Computed values

transition-state theory on rev-vdW-DF2//r2SCAN+rVV10 run on amorphous SiO2 surface with an OH density of 4.1 nm⁻², reaction O-H* + MoCl5 → O-MoCl4* + HCl at a full inhibitor layer of tris(dimethylamino)(methyl)silane (bound by SiMe(NMe2)3 + H* → SiC5H15N2* + C2H7N; 1.4 per nm²), less one molecule per cell,, in-plane cell area 1.45 nm², pressure of the gas 10 Pa (remark: not checked against measurements; one patch of a glass that a learned potential made; the slab has a lower form; with estimated vibrations) finished: Arrhenius activation energy of the surface reaction starting from the adsorbed state at 400 °C = 0.72 eV, log10 k_fwd (k_fwd in s⁻¹, adsorbed reactant) at 400 °C = 7.8, common logarithm of the rate coefficient for the reverse process (per second) at 400 °C = 9.3, Arrhenius activation energy for desorption of the gaseous product at 400 °C = 0.23 eV, log10 of the rate coefficient for desorption of the gaseous product in s⁻¹ at 400 °C = 12.6, log10 of the reactive uptake coefficient at 400 °C = -2.5